Formula & Symmetry & Theory & Resistivity–mean free path product along the worst axis [×10⁻¹⁶ Ω m²] \\
\hline
ZrTi2NbN4 & P2/m & r2SCAN & 8.53 \\
ZrTa & P4/nmm & r2SCAN & 12.5 \\